Simulation summary

Compound	Symmetry	System	Functional	Density of states within about 0.4 eV of the Fermi level [states/eV per atom]
orthorhombic Au3Ag	Pmm2, #25	neutral missing silver atom, 32-atom cell	GGA-PBEsol	0.278
orthorhombic KNi2TeSe	Cmcm, #63	-	LAK	0.812
C15 TaV2	Fd-3m, #227	substitutional antimony impurity at the vanadium site, 1 in 16	GGA-PBEsol	0.940
tetragonal Ca2Ir2GaSi	P4mm, #99	-	rev-vdW-DF2	0.402